ScSeS in C2/m, neutral Sc on the Se site (ScSe), calculated in a cell of 36 atoms; hybrid DFT (HSE06); calculated gap between filled and empty levels: 0.000 eV
Zn<sub>4</sub>MgO<sub>5</sub> in R3m, N-for-O substitution (NO) (site 4 of 5), 20% N substitution; DFT-PBEsol; calculated gap between filled and empty levels: 0.000 eV
W2CrSe4Te2 in P3m1; hybrid DFT (HSE06) (remark: not the ground state; doubtful: the cells may be in different spin or electronic states, so their differences needn't come from the stated change); calculated gap between filled and empty levels: 1.170 eV
NbTlBa<sub>2</sub>O<sub>6</sub> in R-3, neutral Tl on the Ba site (TlBa), calculated in a cell of 30 atoms; DD-r²SCANH; calculated gap between filled and empty levels: 1.301 eV; net spin moment of the cell: 1 μB; largest spin moment on one atom: 0.319 μB
Ga<sub>3</sub>In<sub>3</sub>As<sub>5</sub>Sb in Pmm2, Bi-for-Sb substitution (BiSb), substitution level 1/4; hybrid DFT (HSE06); calculated gap between filled and empty levels: 0.165 eV
WCl$_{2}$Br$_{2}$ in Immm, No. 71, neutral tungsten antisite on the bromine site (site 1 of 2), supercell size: 30 atoms; hybrid DFT (HSE06); calculated gap between filled and empty levels: 0.591 eV; net spin moment of the cell: 1 μB; largest spin moment on one atom: 0.714 μB
TaTlF<sub>6</sub> in Fm-3m, vanadium-for-Ta substitution, substitution level 1/4; hybrid DFT (HSE06); calculated gap between filled and empty levels: 3.144 eV
Sn<sub>4</sub>Ge<sub>9</sub>Si<sub>3</sub> in P1; DFT (r2SCAN); calculated gap between filled and empty levels: 0.058 eV
Zn<sub>2</sub>Cd<sub>3</sub>MgO<sub>6</sub> in R3, Hg-for-Cd substitution (HgCd), substitution level 1/12; DFT (LDA); calculated gap between filled and empty levels: 0.115 eV
Ru<sub>6</sub>Y<sub>4</sub>SiGe<sub>9</sub> in P-1, short dopant–dopant distance; hybrid DFT (HSE06); calculated gap between filled and empty levels: 0.000 eV
Al<sub>3</sub>Ga<sub>5</sub>N<sub>7</sub>P in P3m1, Fe-for-Ga substitution (FeGa) (site 2 of 5), 20% Fe substitution; DFT-PBEsol (remark: doubtful: the moment doesn't fit the electron count, so bands are partly filled on this k-mesh); calculated gap between filled and empty levels: 0.000 eV
stannite copper cadmium tin selenide in I-42m; hybrid DFT (HSE06); calculated gap between filled and empty levels: 0.695 eV
Bi<sub>3</sub>Ba<sub>5</sub>O in Fmmm; DFT-PBEsol; calculated gap between filled and empty levels: 0.000 eV
Ga<sub>4</sub>Cu<sub>3</sub>InO<sub>8</sub> in Pmm2, Pb-for-Ga substitution (PbGa) (site 1 of 2), substitution level 1/8; DFT (LDA); calculated gap between filled and empty levels: 0.000 eV
SnGe<sub>3</sub>Se<sub>3</sub>Te in Pm, Sb-for-Ge substitution (SbGe) (site 3 of 3), 16.7% Sb substitution; DFT (r2SCAN); calculated gap between filled and empty levels: 0.000 eV
RhKO<sub>2</sub> in R-3m, N-for-O substitution (NO), 7.14% N substitution; DFT (r2SCAN); calculated gap between filled and empty levels: 0.675 eV